With DD-PBE0 on HSE06 geometries, we obtain for the Y_Hf–Sn_Hf complex in baddeleyite-type hafnia (charge +1, spin 1, about C1 symmetry, nucleus: Y with 7 O at 2.20 to 2.38 Å, part of the defect, 2.25 Å from the atom with the most spin) a N↑ − N↓ in the atom's Voronoi cell of 0.005 electrons.